First-principles data

a Si dangling bond (backed by two N and one O) with P in place of the Si near the interface of SiO2 on Si3N4, 0.7 Å into the amorphous Si3N4 from interface 2 | TASK (remark: one site in one model; the same calculation in HSE06 missed its lab check) | (0/-1) charge transition level above the VBM of amorphous Si3N4: 2.01 eV | (-1/-2) charge transition level above the VBM of amorphous Si3N4: 3.25 eV